Computed values

a C vacancy near the interface of SiO2 on 4H-SiC(11-20) (2.2 Å into the 4H-SiC from interface 2, at a site bonded to 4 Si) was studied in HSE (remark: one site in one model; the defect moves or rebonds away from this site; this method missed its lab check), where its isotropic C-13 hyperfine coupling of the atom with the most spin (charge state +1) equals 69.2 MHz.